Sr3HfSn2O9 (space group P4/mmm)
functional: r²SCAN
electron effective mass m*: 0.30 m_0

Hf3ZrO8 (space group Pmm2)
functional: GGA-PBE
lattice constant a: 3.598 Å
length of lattice vector b: 7.193 Å
c lattice constant: 5.241 Å
density: 9.239 g/cm³
mean nearest-neighbor separation: 2.066 Å
shortest center-to-vertex distance in the Zr coordination polyhedron: 2.076 Å

PtSSe, nanosheet, in-plane strain: +2.4%, biaxial
functional: GGA-PBEsol
remark: doubtful
E_vac − E_CBM: 4.65 eV

LaLuO3 (space group P3m1), uniaxial strain ε = -1.6% along [0001]
functional: AM05
cell volume per atom: 14.0 A^3/atom

C54 TiGe2, uniaxial strain ε = +1.5% along [010]
functional: MACE-MPA-0 (machine-learned potential)
strain energy: 2.692 meV atom⁻¹
uniaxial stress (tension positive): 3.533 GPa

Li2YBiS4 (space group C2/m)
functional: revPBE
vt (polycrystal): 2.490 km s⁻¹
θD^el: 293.9 K

InBi (space group Fm-3m)
functional: GGA-PBEsol
N(E) within ~0.2 eV of EF: 0.632 states/eV per atom
average band velocity magnitude at EF: 11.25 10⁵ m/s

LiAgCr2O4 (space group P63/mmc)
functional: PBE+U
largest local spin magnetic moment μ_spin: 2.980 μ_B

YFeNi4Se8 (space group F-43m), under 4.5 GPa pressure
functional: GGA-PBE
remark: doubtful
spin polarization around the Fermi energy: 25.45 %

wurtzite ZnS, starting prototype: wurtzite
functional: GGA-PBEsol
remark: doubtful: it includes the strain energy of another functional's geometry
relative energy E_rel (reference: P63mc structure): 1.40 meV atom⁻¹

Fe2CoPt (space group Pmm2), biaxial ε∥ = -0.8%, (001) plane
functional: PBE+rVV10L
N(E) within ~0.4 eV of EF: 0.742 states/eV per atom
spin polarization around the Fermi energy: -50.61 %
largest local spin magnetic moment μ_spin: 2.862 μ_B

VAsCl (space group Amm2), uniaxial strain ε = -2.4% along [001]
functional: PBE+D3(BJ)
lattice constant a: 13.28 Å
length of lattice vector b: 3.157 Å
c lattice constant: 5.025 Å
density: 5.086 g/cm³
mean nearest-neighbor separation: 2.465 Å
shortest center-to-vertex distance in the Cl coordination polyhedron: 2.360 Å

RhCo (space group R-3m), biaxial ε∥ = -3%, (11-20) plane
functional: MACE-MPA-0 (machine-learned potential)
cell volume per atom: 12.4 A^3/atom

Cr5B2P (space group I4/mcm)
functional: GGA-PBE
cell volume per atom: 9.9 A^3/atom

Li8PbO6 (space group R-3), +4.5% shear strain between [1-100] and [0001]
functional: GGA-PBEsol
remark: doubtful
hole effective mass mh* harmonically averaged over directions: 1.607 m_0

LiScF4 (space group R-3m), [0001], [1-100] shear strain component = +1.5%
functional: GGA-PBE
strain energy: 0.263 meV atom⁻¹
shearing stress (τ): 0.496 GPa